When orthorhombic YOs2SiC (Cmcm) is calculated with r2SCAN meta-GGA, the net magnetic moment μ is 0.00 μB per atom.
We ran r2SCAN meta-GGA on rhombohedral NaPd2Te3 (R-3m) and found that its net magnetic moment μ is 0.00 μB per atom.
When GeMoO4 (I41md) is calculated with r2SCANh (remark: the magnetic order is undecided), the net magnetic moment μ is 0.33 μB per atom.
We ran HSEsol on orthorhombic Cs2Te2 (Pbam) and found that its net magnetic moment μ is 0.00 μB per atom.